[RPA@r2SCAN] As1 Na1 S2 (space group R-3m) (remark: doubtful: it includes the strain energy of another functional's geometry): formation energy from the elements = -0.7 eV atom⁻¹
[DFT-LDA] MgHfCu2 (space group P4/mmm): formation energy from the elements = -0.1 eV atom⁻¹
[MACE-MPA-0 (machine-learned potential)] O4 Rb1 Se1 (space group P-1): formation energy from the elements = -1.1 eV atom⁻¹
[rSCAN] Cu1 S1 Se1 Y1 (space group P3m1) (remark: doubtful: it includes the strain energy of another functional's geometry): formation energy from the elements = -1.5 eV atom⁻¹